First-principles data

[DFT (r2SCAN)] Ni₁₄GeAs (space group P4/mmm): ρλ figure of merit along the worst transport axis = 12.2 ×10⁻¹⁶ Ω m², spin polarization of the current = 38 %
[DFT (r2SCAN)] Zn4In (space group Cmcm): ρλ figure of merit along the worst transport axis = 10.4 ×10⁻¹⁶ Ω m²